First-principles data

* YInSc2Al2N6 in C2, #5, +1.6% strain along the [010] axis, no transverse cell relaxation: RPBE computed smallest direct gap 2.012 eV